First-principles data

| compound | symmetry | case | functional | remark | result |
|---|---|---|---|---|---|
| Ta2O5 | Pbam | - | mBJ | doubtful | hole eff. mass (directional harmonic avg.) 5.545 mₑ |
| HfGeSi2O8 | Imm2 | +2% equibiaxial strain in (001) | GLLB-SC | - | hole eff. mass (directional harmonic avg.) 1.809 mₑ |
| Pb2SeTe | P4/mmm | - | r2SCAN meta-GGA | - | hole eff. mass (directional harmonic avg.) 0.111 mₑ |
| InGaS2 | - | two-dimensional (2D) nanosheet | DFT-LDA | doubtful | hole eff. mass (directional harmonic avg.) 2.295 mₑ |
| Li2TiWF12 | R-3m | - | PBE+D3(BJ) | doubtful | hole eff. mass (directional harmonic avg.) 6.022 mₑ |
| MgGeO2 | Pnma | - | DFT-LDA | - | hole eff. mass (directional harmonic avg.) 0.942 mₑ |
| MgSiCSe | R3m | - | PBEsol+D3(BJ) | doubtful: the gap is so narrow that the bands may be inverted | hole eff. mass (directional harmonic avg.) 0.463 mₑ |
| In2GaAl3P2N4 | P1 | (001)-plane biaxial strain: +3.6%, cell clamped out of plane | DFT (PBE) | doubtful | hole eff. mass (directional harmonic avg.) 0.313 mₑ |
| Mg6S4TeSe | P3 | - | DFT (PBEsol) | doubtful | hole eff. mass (directional harmonic avg.) 0.699 mₑ |
| Zr2SnPtS8 | C2/m | -1.2% equibiaxial strain in (100) | GFN1-xTB (tight binding) | doubtful: the gap is so narrow that the bands may be inverted | hole eff. mass (directional harmonic avg.) 0.751 mₑ |
| Mg5HgSTe2Se3 | Cm | -2.4% equibiaxial strain in (100) | DFT (PBEsol) | - | hole eff. mass (directional harmonic avg.) 0.416 mₑ; ΔE vs. the undeformed cell 5.724 meV per atom; mean in-plane stress (negative in compression) -1.346 GPa |
| Mo2SSe2Te | Cm | [001] axis strained by +2.4%, remaining dimensions unchanged | r2SCAN+D3(BJ) | - | hole eff. mass (directional harmonic avg.) 0.968 mₑ; ΔE vs. the undeformed cell 6.189 meV per atom; σ (uniaxial, tension positive) 4.028 GPa |
| LuZrNO2 | Pmma | - | r2SCAN meta-GGA | - | hole eff. mass (directional harmonic avg.) 0.535 mₑ |
| Mg2SnSiO6 | R3 | +1.5% biaxial strain in the (0001) plane | PBEsol+D3(BJ) | doubtful | hole eff. mass (directional harmonic avg.) 2.262 mₑ |
| caesium auride (CsAu) | Pm-3m | ε_[111] = -1.5%, uniaxial | optB88-vdW | - | hole eff. mass (directional harmonic avg.) 0.163 mₑ; ΔE vs. the undeformed cell 0.938 meV per atom; σ (uniaxial, tension positive) -0.528 GPa |
| Mg3Zn2O5 | R-3m | - | DFT (PBEsol) | - | hole eff. mass (directional harmonic avg.) 1.162 mₑ |